## monoclinic Cu3(PO4)2 (space group P2_1/c)
r2SCAN+U results
E_hull: 37 meV per atom
calculated density: 4.62 g/cc

## monoclinic Cs2NaMnF6 (space group C2/m)
r2SCAN+U results
electron effective mass along [010]: 7.3 m0

## Rb3PbCr2Cl9 (space group C2)
r2SCAN+U+rVV10 results
formation energy: -1.72 eV/atom

## Hf5TaCo6 (space group Immm)
r2SCAN results
Hf 5d contribution to N(EF) in states per eV per Hf atom: 0.56
Ta 5d contribution to N(EF) in states per eV per Ta atom: 1.24
Co 3d contribution to N(EF) in states per eV per Co atom: 0.20